First-principles data

| Crystal | Symmetry | System | Method | Remark | Result |
|---|---|---|---|---|---|
| bare TiN(100) surface | - | reaction MoOCl4 → MoOCl3* + Cl* at a full inhibitor layer of butylphosphonic acid (bound by BuPO3H2 → PC4H10O3* + ½ H2; 5.6 per nm²), less one molecule per cell,, 1.78 nm² supercell, gas pressure 10 Pa | transition-state theory on optB88-vdW//r²SCAN+rVV10 | not checked against measurements; a product has no bond to the surface, and might desorb; each molecule is taken to wait as the bound ion; from a constrained structure, not a true saddle; its electronic state is in doubt; the adsorbed precursor is ionized, so this holds only at about one per cell; the product can fall back, so it assumes a further step that takes 1 s; with estimated vibrations | log10 of the site-normalized net reaction rate in s⁻¹ at 250 °C, with competing channels neglected -0.1; log10 of the site-normalized net reaction rate in s⁻¹ at 400 °C, with competing channels neglected -0.8; log10 of the site-normalized net reaction rate in s⁻¹ at 550 °C, with competing channels neglected -3.1 |
| clean ruthenium (0001) surface | - | (2,4-dimethylpentadienyl)(ethylcyclopentadienyl)ruthenium adsorbed on a full inhibitor layer of butanethiol (bound by BuSH → C4H9S* + ½ H2; 5.7 per nm²), 1.57 nm² supercell, gas pressure 10 Pa | transition-state theory on optB88-vdW//r²SCAN+rVV10 | not checked against measurements; with estimated vibrations | log10 θ_eq of the intact molecule at 250 °C, neglecting reactions -9.1 |
| V_O with 2 added H near the a-Al2O3/a-InGaZnO4 interface | - | at a depth of 1.5 Å in amorphous InGaZnO4 from interface 1 | TASK | one site in one model; shallow levels aren't counted; the passivant doesn't stay bonded at the defect; includes a wider rearrangement of the stack | energetically favored charge state with the Fermi level at the top of the valence band of amorphous InGaZnO4 4 e; stable charge state with the Fermi level at the conduction band minimum of a-InGaZnO4 2 e |
| Ge–H bond cleavage by H2O in the GeH2(SiH3)–H cluster model of SiGe in aqueous solution | - | neat H₂O, direct path not via an adduct, 3 added explicit H₂O | ωB97M-V/SMD//B3LYP-D4 | this method missed its lab check | electronic energy of the reactant complex relative to the isolated reactants -17.0 kJ/mol; electronic energy of the transition state relative to the separated reactants (Ge-O forms, Ge-H breaks and 4 H transfers) 151.3 kJ/mol; electronic energy of the exit-channel complex relative to the separated-reactant asymptote 2.7 kJ/mol |
| amorphous In-Ga-Zn-O (In:Ga:Zn = 1:3:6) | - | hydroxyl's O at interstitial H (charge +1) | LAK ΔSCF on r²SCAN geometries | a learned potential made the glass; without the cell's charged background, about 0.2 eV higher per unit of positive charge; some sites aren't minima in HSE06; some sites include a lasting rearrangement of the glass | O 1s core-level shift (CLS) averaged over 15 sites and referenced to the mean O binding energy in the defect-free film 1.48 eV; O 1s core-level binding energy shift relative to the O average in the defect-free film (minimum over 15 sites) 0.56 eV; highest O 1s core-level shift among 15 sites, relative to the mean O 1s binding energy of the defect-free film 2.14 eV; ΔBE(O 1s) vs. the defect-free film's O mean, avg. of the 3 sites bonded to 1 Ga + 1 Zn 1.75 eV; ΔBE(O 1s) vs. the defect-free film's O mean, avg. of the 3 sites bonded to 1 In + 2 Zn 1.14 eV; mean O 1s core-level binding-energy shift over the 3 sites bonded to 3 Zn (relative to the O mean in the defect-free film) 1.62 eV |
| gaseous SiCl3(dmp)⁺ | - | doublet, cation of: trichloro(3-dimethylaminopropyl)silane | ωB97X-D3(BJ) | - | zero-point energy correction 4.751 eV |
| aqueous cleavage of the Si-Si bond of Si(BH3⁻)(SiH3)(OH)-SiH3 (a cluster model of silicon with boron) by water | - | neat H₂O, direct path not via an adduct, 3 added explicit H₂O | ωB97M-V/C-PCM//B3LYP-D4 | this method missed its lab check | ΔG of the reactant complex vs. separated reactants (25 °C) 13.0 kJ/mol; free energy of TS1 (forming Si-O, breaking Si-Si) relative to isolated reactants at 25 °C 111.8 kJ/mol; relative Gibbs energy ΔG of the intermediate (bond cleaved, incoming group bound to the central atom, 25 °C, separated reactants as zero) 92.1 kJ/mol; Gibbs free energy of the product complex relative to the separated reactants at 25 °C -79.0 kJ/mol |
| non-crystalline SiO2 carrying 4.1 OH per nm² of surface | - | C atom (in a molecule with no bond to the surface; bonded to H and 2 N; C-N 1.32 to 1.36 Å) of intact adsorbed 1,2,4-triazole, coverage 0.69 × 10¹⁴ cm⁻² | HSE06 ΔSCF on r²SCAN+rVV10 geometries | its lab check passed, but had no case like this; one small patch, and a learned potential made the glass; the surface is metastable, as it has a lower form | C 1s core-level binding energy (CLBE, from the surface's pre-adsorption vacuum level, aligned to one measured peak) 292.43 eV |
| wurtzite ZnO with Mg on 8.33% of the cation sites | - | stress-free, one quasi-random Zn44Mg4O48 cell, uniform polarization reversal through the layered hexagonal structure | LDA | the same calculation in r2SCAN+rVV10 missed its lab check; real films switch at far lower fields | intrinsic coercive field for forward switching, from the steepest slope of the energy path 18.4 MV/cm; backward-switching intrinsic E_c, from the steepest gradient of the energy–polarization path 18.3 MV/cm |
| Cu | Fm-3m | kink in the step along [011] on the (100) surface, 11-fold coordinated Cu site (neighbors within 3.03 Å) on vicinal (29 -5 3) with 9.1 Å wide terraces and a kink–kink distance of 10.1 Å, no reconstruction | PBEsol | - | z − z_bulk (z along the outward normal of the vicinal surface) 0.03 Å; average bond length change relative to bulk -0.5 %; occupied d-band center relative to the Fermi level -2.83 eV |
| solution reaction H2O2 + Ti(NH2)3(NHTi(NH2)3) → Ti(NH2)4 + Ti(NH2)3(OOH) (solvent: water) | - | solutes in molecular (undissociated) form, 1 M in pure water, implicit solvation only | ωB97M-V/SMD//B3LYP-D4 | checked against only a few measurements | reaction Gibbs energy Δ_rG at 25 °C -24.9 kJ/mol; E_el(products) − E_el(reactants) -13.0 kJ/mol |
| gaseous nBu | - | name: butyl radical | ωB97M-V//ωB97X-D3(BJ) | - | cation relaxation energy (E_rearranged − E_neutral geometry) -1.23 eV |
| a-In-Zn-O (cation ratio In:Zn = 1:1) | - | O atom (bonded to 1 In and 2 Zn; 3.82 Å from the defect) at an O vacancy holding two H (charge +2; as one H on metal and a hydroxyl; the missing O was bonded to 4 In; nearest metals In at 1.9 Å, In at 2.2 Å, In at 2.3 Å, In at 2.3 Å and Zn at 3.5 Å) | r2SCAN | such values missed their lab check; a learned potential made the glass | ¹⁷O C_Q 3.05 MHz; asymmetry η_Q of the quadrupole coupling tensor 0.47 |
| the aqueous cleavage of the Si-Ge bond of Si(GeH3)(OH)2-GeH3 (a cluster model of SiGe) by OH⁻ with N(CH3)4⁺ | - | 3 further explicit waters, etchant at 1 mol/L, its parts already together, associative path | LC-ωPBE-D3(BJ)/SMD//B3LYP-D4 | this method missed its lab check; the change with temperature is unreliable; ωB97M-V's barriers for Ge and SiGe are far above those from measured etch rates | log10 of the pseudo-first-order Eyring rate constant per bond in s⁻¹ at 80 °C and 1 mol/L preassociated etchant 4.5 |
| peroxide-type STH defect (q = +2) in a-InGaZnO4 | - | Fermi level at the conduction band minimum, against the perfect film | DD-PBE0 | a learned potential made the glass; not checked against measurements, and a related check on crystals missed | standard deviation over sites at the top of the valence band of the formation energy (charge +2) 0.34 eV |
| fluorite-type AuAl2 | - | - | TASK | not checked against measurements | ρ₀ × λ, isotropic constant electron mean free path 10.3 ×10⁻¹⁶ Ω m² |
| Si(100)-(2×1), with one H on each dimer atom | - | etch step (*Si)SiF3 → *SiF + SiF2(g) (SiF2 leaving; once the site has reacted with 2 HF), 1.18 nm² cell | HSE06-D3(BJ)//r²SCAN+rVV10 | r2SCAN+rVV10 missed its lab check on desorption | reaction energy including product desorption 2.25 eV; desorption energy (E_des) of the gas-phase product 0.44 eV |
| bare W(110) | - | bis(tert-butylimido)bis(dimethylamido)molybdenum adsorbed on a full inhibitor layer of acetic acid (bound by AcOH → C2H3O2* + ½ H2; 7.4 per nm²), less one molecule per cell,, 1.48 nm² cell, gas at 10 Pa | transition-state theory on optB88-vdW//r²SCAN+rVV10 | not checked against measurements; with estimated vibrations | log10 θ_eq of the intact molecule at 250 °C, neglecting reactions -8.8 |
| N on O's site in amorphous In-Ga oxide (In:Ga = 1:1) | - | at an O site originally bonded to Ga at 1.82 Å, In at 2.03 Å, Ga at 2.11 Å | r2SCAN | a learned potential made the glass; not checked against measurements, and a related check on crystals missed; one site in one model; includes a lasting rearrangement of the glass | transition level (+1/-1) above E_v 1.16 eV |
| monoclinic (P21/c) HfO2 where La occupies 6.25% of the cation sites and F occupies 3.12% of the anion sites | - | fully relaxed Hf30La2O62F2 supercell, one special quasi-random structure | LDA | not checked against measurements | pseudocubic lattice parameter, shortest axis 5.105 Å; intermediate pseudocubic lattice parameter 5.171 Å; long-axis lattice parameter of the pseudocubic cell 5.250 Å |
| Rh–Ir pair (neutral atoms, isolated) | - | lowest-lying state found, classical elastic scattering, repulsive part of the interaction, Ir initially at rest, vs. Rh lab kinetic energy | scalar-relativistic r²SCAN | not checked against measurements | S_n at 154 eV 342 eV Å²; S_n at 461 eV 699 eV Å²; S_n at 1535 eV 1400 eV Å²; S_n at 4606 eV 2390 eV Å² |
| non-crystalline Al2O3 with 7.2 surface OH groups per square nanometer | - | H2 adsorbed on a full inhibitor layer of trichloro(propyl)silane (bound by Si(nPr)Cl3 + H* → SiC3H7Cl2* + HCl; 2.7 per nm²), 1.11 nm² periodic slab model | rev-vdW-DF2//r²SCAN+rVV10 | r2SCAN+rVV10 missed its lab check on layers' densities and losses; one patch of a glass that a learned potential made; the slab has a lower form | adsorption energy of the intact molecule, negative when bound -0.12 eV |
| m-HfO2 | - | defect pair of a carbon substitutional on oxygen and a hydrogen interstitial defect, O site type: 3 × Hf at mean 2.08 Å, spin polarization 0 μB at q = +1 and 1 μB at q = 0 | HISS | it has rearranged away from the named sites; a lower electronic state was found; one charge is never the lowest (negative U); the host also self-traps holes; such values missed their lab check | vertical transition energy for radiative hole capture, initial charge state 0 1.18 eV |
| Σ41 (443)[1-10] symmetric tilt grain boundary in bcc Ta | - | - | r2SCAN | not checked against measurements; may depend on the cell's size | work of separation 4.41 J m⁻² |
| gaseous CF3CF=CH2 | - | name: 2,3,3,3-tetrafluoropropene | ωB97M-V//ωB97X-D3(BJ) | the ion is at best metastable | adiabatic electron affinity (AEA) -0.40 eV |
| hydroxylated monoclinic ZrO2(-111), with 4.5 bridging OH per nm², after adsorbing 4.5 HF per nm² | - | 1.33 nm² cell | r²SCAN+rVV10 | a rebuilt layer, which a real surface needn't reach; from a provisional projection | average F–Zr ICOHP of added F bonded to 1 Zr -5.33 eV; mean F-Zr bond order (ICOBI) for added F bonded to 1 Zr 0.64 |
| clean NiSi(010) (Pnma setting, b the shortest axis) | - | Si atom (in SiH; bonded to H, and to 4 Ni and Si of the surface) of reacted SiH2 (split into SiH (on Ni and Si) and H (on Ni)), coverage 0.89 × 10¹⁴ cm⁻² | r²SCAN ΔSCF on r²SCAN+rVV10 geometries | its lab check passed, but had no case like this; the thin slab distorts; the surface is metastable, as it has a lower form; other products may be lower | Si 2p3/2 binding energy (referenced to the Fermi level, calibrated to one measured line) 99.74 eV; XPS chemical shift of Si 2p3/2 from the substrate component 0.18 eV; initial-state component of the Si 2p3/2 binding energy shift with respect to the substrate line 0.02 eV; Si 2p3/2 XPS shift due to final-state effects, measured from the substrate's own peak 0.16 eV |
| adsorbate-free Mo(110) | - | O atom (bonded to 3 Mo of the surface) of the adsorbed product of the step OH* → O* + H* (earlier: OH is adsorbed alone), coverage 0.89 × 10¹⁴ cm⁻² | r²SCAN ΔSCF on r²SCAN+rVV10 geometries | the product may have lower forms | O 1s binding energy (referenced to the Fermi level, calibrated to one measured line) 530.27 eV |
| breakup of the free negative ion SeI3⁻ into SeI2 and I⁻ fragments | - | - | ωB97M-V//ωB97X-D3(BJ) | not checked against measurements | energy of dissociation at 0 K 1.05 eV |
| gaseous SiMe2(tBu) | - | name: (tert-butyl)dimethylsilicon | binary-encounter-Bethe (BEB) theory on Hartree-Fock orbitals with an ωB97M-V threshold | not checked against measurements | Maxwellian EII rate coefficient at kT_e = 2 eV 8.8e-16 m³/s; Maxwellian EII rate coefficient at kT_e = 3 eV 5.1e-15 m³/s; Maxwellian EII rate coefficient at kT_e = 5 eV 2.8e-14 m³/s; Maxwellian EII rate coefficient at kT_e = 10 eV 1.4e-13 m³/s |
| the gas-phase dissociation Zr(NMe2)2(OH)2⁻ → Zr(NMe2)(OH)2⁻ + NMe2 | - | - | ωB97M-V//ωB97X-D3(BJ) | not checked against measurements; the ion is at best metastable | energy of dissociation at 0 K 3.00 eV |
| a-Si3N4 with 4.3 NH2/nm² and 4.3 NH/nm² | - | F atom (in F5Mo; bonded to Mo; F-Mo 1.88 Å; one of 4 alike) of reacted MoF6 (split into F5Mo (on N) and F (on Si)), coverage 0.86 × 10¹⁴ cm⁻² | r²SCAN ΔSCF on r²SCAN+rVV10 geometries | its lab check passed, but had no case like this; one small patch, and a learned potential made the glass; the surface is metastable, as it has a lower form; other products may be lower | F 1s core-level binding energy (CLBE, from the surface's pre-adsorption vacuum level, aligned to one measured peak) 688.78 eV |